First-principles data

| Crystal | Symmetry | Case | Theory | Remark | Result |
|---|---|---|---|---|---|
| Rh (rhodium) | Fm-3m | interstitial C atom at an intrinsic stacking fault (ISF) on (111) | RPBE on r²SCAN geometries | not checked against measurements | E_seg at the most favorable fault site, negative for attraction to the fault 0.179 eV; minimum segregation energy among sites near the fault, negative if attractive 0.011 eV |
| Si–N scission of a water-solvated silicon nitride cluster (Si(NH2)3-NHSi(NH2)3) by HF in combination with the H3O⁺ cation | - | 3 further explicit waters, etchant at 1 mol/L, its parts already together, an alternative to the lowest path found, associative path | ωB97M-V/C-PCM//B3LYP-D4 | this method missed its lab check; ωB97M-V's Si-N barriers are far below those from measured etch rates | activation free energy at 25 °C (largest rise from the reactants or any earlier minimum) 69.8 kJ/mol |